First-principles data

La2PbS4 (I-42d) (-1.5% uniaxial strain along [110]) was studied in PET-MAD-S 1.6+D3(BJ) (machine-learned potential), where its elastic strain energy equals 0.845 meV/atom and its σ (uniaxial, tension positive) equals -0.834 GPa.
Within PBE, Cu3TaSe2S2 (Cmm2, No. 35) ((001) biaxial strain, ε = -1%) is found to have an elastic strain energy of 1.444 meV/atom and a half-trace of the in-plane stress tensor (compression negative) of -0.982 GPa.
Within MEAM (force field), MnCo4Ni3 (P-4m2) (+1.6% biaxial strain in the (100) plane, other dimensions held) is found to have an elastic strain energy of 7.083 meV/atom and a half-trace of the in-plane stress tensor (compression negative) of 6.130 GPa.
FeNiB2 (Amm2, No. 38) ((001) biaxial strain, ε = +1%) was studied in PET-OMat-S (machine-learned potential), where its elastic strain energy equals 2.086 meV/atom and its half-trace of the in-plane stress tensor (compression negative) equals 4.117 GPa.
Si2GeO6 (C2, No. 5) ((001) biaxial strain, ε = +3%) was studied in rigid-ion Morse (force field), where its elastic strain energy equals 5.369 meV/atom and its half-trace of the in-plane stress tensor (compression negative) equals 2.018 GPa.
Ga3Al3As5Sb (P3m1, No. 156) ((0001) biaxial strain, ε = -1%) was studied in GFN1-xTB (tight binding), where its elastic strain energy equals 1.848 meV/atom and its half-trace of the in-plane stress tensor (compression negative) equals -1.264 GPa.
Co3Pd2Ni2 (R3m, No. 160) ((0001) biaxial strain, ε = -1.6%) was studied in EAM (force field), where its elastic strain energy equals 6.246 meV/atom and its half-trace of the in-plane stress tensor (compression negative) equals -5.277 GPa.
Within PET-OMAD-S (machine-learned potential), PbSn4Se5 (I4/mmm, No. 139) (uniaxial strain ∥ [100]: +1.5%) is found to have an elastic strain energy of 0.679 meV/atom and a σ (uniaxial, tension positive) of 0.540 GPa.
Pt2NiCu3 (Cm, No. 8) ((001) biaxial strain, ε = -1%) was studied in EAM (force field), where its elastic strain energy equals 2.312 meV/atom and its half-trace of the in-plane stress tensor (compression negative) equals -3.142 GPa.
A nanosheet of ScBiSb2Se2Te4 (uniaxial strain of +3% parallel to the shortest primitive vector) was studied in PET-MAD-S 1.6+D3(BJ) (machine-learned potential), where its elastic strain energy equals 4.493 meV/atom and its 2D uniaxial stress σ (positive in tension) equals 1.537 N/m.
Within PET-MAD-S 1.6+D3(BJ) (machine-learned potential), Ca2WMoO8 (C2) (-2.4% uniaxial strain along [010]) is found to have an elastic strain energy of 0.623 meV/atom and a σ (uniaxial, tension positive) of -0.426 GPa.
Within PET-OMAD-S (machine-learned potential), ordered Hf0.6Zr0.4N (R-3m, No. 166) (uniaxial strain ∥ [1-100]: -2%) is found to have an elastic strain energy of 4.664 meV/atom and a σ (uniaxial, tension positive) of -6.432 GPa.
Within PET-OMAD-S+D3(BJ) (machine-learned potential), ordered InP0.25As0.75 (Cmm2, No. 35) ((100) biaxial strain, ε = +3.6%) is found to have an elastic strain energy of 23.30 meV/atom and a half-trace of the in-plane stress tensor (compression negative) of 3.775 GPa.
Within PBE, ordered Si1.5Ge1.5N4 (Pm, No. 6) ((001) biaxial strain, ε = +2.4%) (remark: doubtful) is found to have an elastic strain energy of 15.26 meV/atom.
hexagonal Gd2O3 (P-3m1, No. 164) ((0001) biaxial strain, ε = +1%) was studied in WC (remark: doubtful: it includes the strain energy of another functional's geometry), where its elastic strain energy equals -1.027 meV/atom.
RuCoNi (P3m1, No. 156) ((0001) biaxial strain, ε = +2%) was studied in PET-OMat-S (machine-learned potential), where its elastic strain energy equals 13.60 meV/atom and its half-trace of the in-plane stress tensor (compression negative) equals 8.670 GPa.
Within PBE, ordered ZrGe0.5Si0.5O4 (I-4, No. 82) (uniaxial strain ∥ [100]: +1.6%) is found to have an elastic strain energy of 2.167 meV/atom and a σ (uniaxial, tension positive) of 4.386 GPa.
Within PBE+D3, cubic perovskite CsPbF3 ((001) biaxial strain, ε = -0.75%) is found to have an elastic strain energy of 0.814 meV/atom and a half-trace of the in-plane stress tensor (compression negative) of -0.762 GPa.
Within PBEsol, c-BN ((111) biaxial strain, ε = +3%) is found to have an elastic strain energy of 32.16 meV/atom and a half-trace of the in-plane stress tensor (compression negative) of 27.69 GPa.
CuPt-ordered GaP0.5As0.5 (uniaxial strain ∥ [0001]: +1.5%) was studied in GFN1-xTB (tight binding), where its elastic strain energy equals 1.716 meV/atom and its σ (uniaxial, tension positive) equals 1.579 GPa.
Within r2SCAN, cuprite Cu2O ((111) biaxial strain, ε = +2%) (remark: doubtful: it includes the strain energy of another functional's geometry) is found to have an elastic strain energy of 3.328 meV/atom.
Within r²SCAN+D3(BJ), SiO2 (P6_222, No. 180) (uniaxial strain ∥ [1-100]: +0.75%) is found to have an elastic strain energy of 0.250 meV/atom and a σ (uniaxial, tension positive) of 1.000 GPa.
rutile SnO2 (uniaxial strain ∥ [001]: +1%) was studied in rigid-ion Morse (force field), where its elastic strain energy equals 1.297 meV/atom and its σ (uniaxial, tension positive) equals 3.450 GPa.
Within PET-MAD-S 1.6 (machine-learned potential), wurtzite AlN (P6_3mc, No. 186) ((0001) biaxial strain, ε = +0.75%) is found to have an elastic strain energy of 1.681 meV/atom and a half-trace of the in-plane stress tensor (compression negative) of 3.317 GPa.